DFT results

[GGA-PBEsol] α-PbO2-type SnO2 in Pbcn, +2.4% uniaxial strain along [001], other dimensions held: median optical excitation energy = 7.612 eV, energy relative to the unstrained structure = 5.950 meV/atom, tension-positive uniaxial stress = 7.018 GPa
[r²SCAN] cubic CaTiO3: median optical excitation energy = 6.418 eV
[r²SCAN] BeCaO2 in I-42d, No. 122, under biaxial strain of +0.5% in the (001) plane: median optical excitation energy = 10.12 eV, energy relative to the unstrained structure = 0.383 meV/atom, average in-plane stress (tensile positive) = 1.285 GPa
[TASK] ordered Ga0.8Al0.2P in I-4m2, No. 119, at 4.5 GPa: median optical excitation energy = 5.825 eV
[GGA-PBEsol] PbHg2S3 in Cc, No. 9, using the CdHg2S3 cell parameters: median optical excitation energy = 3.783 eV
[r²SCAN] Cs3ScF6 in Fm-3m, No. 225, using the Rb3ScF6 cell parameters: median optical excitation energy = 13.87 eV
[r²SCAN] Ba2TiGeO6 in P4/mmm, on the lattice of Ba2ZrGeO6: median optical excitation energy = 7.034 eV
[GGA-PBEsol] Ba2Lu2O5 in C2/m, No. 12: median optical excitation energy = 8.129 eV
[MS2] Sr2OTe in P4/nmm, No. 129, at 8 GPa: median optical excitation energy = 6.196 eV
[TASK] hexagonal LiO in P6_3/mmc, No. 194, +1.5% uniaxial deformation along [1-100]: median optical excitation energy = 12.66 eV
[r²SCAN] CdI2-type SnSe2: median optical excitation energy = 4.358 eV
[G0W0+BSE] cubic PbZrO3 (remark: doubtful: the result may have an error that comes from the set-up or the analysis): median optical excitation energy = 5.002 eV
[GGA-PBEsol] In3Al2AsSb4 in Imm2, No. 44: median optical excitation energy = 3.066 eV
[HSE06] BaSrAgSb in F-43m, No. 216, using the BaSrAgBi cell parameters: median optical excitation energy = 1.271 eV
[GGA-PBEsol] Cs2AuRhF6 in Fm-3m, No. 225: median optical excitation energy = 3.138 eV
[HSE06+BSE] ZnGa2S2TeSe in P1, No. 1: median optical excitation energy = 5.131 eV
[BEEF-vdW] YLuCd2P2O2 in P2/m: median optical excitation energy = 4.431 eV
[rev-vdW-DF2] Pb3CdSe4 in Amm2, No. 38, at 1 GPa: median optical excitation energy = 2.537 eV
[r²SCAN] Sn2BiAsSe2S3 in Cm, No. 8: median optical excitation energy = 1.230 eV
[HSE06+BSE] MgTe in F-43m, -1.5% uniaxial strain along [111]: median optical excitation energy = 4.431 eV
[GGA-PBEsol] ordered ZnSe0.125Te0.875 in Pmm2, No. 25, under +1.2% shear between [100] and [001]: median optical excitation energy = 4.457 eV, energy relative to the unstrained structure = 0.398 meV/atom, shearing stress = 0.399 GPa
[mTASK] HfSiC2 in R3m, +2.25% uniaxial strain along [0001]: median optical excitation energy = 5.829 eV
[GGA-PBEsol] Mg8Si3GeO16 in Pm, No. 6: median optical excitation energy = 11.52 eV
[GGA-PBEsol] PbTiGeO5 in C2/c, No. 15, at 4 GPa: median optical excitation energy = 5.915 eV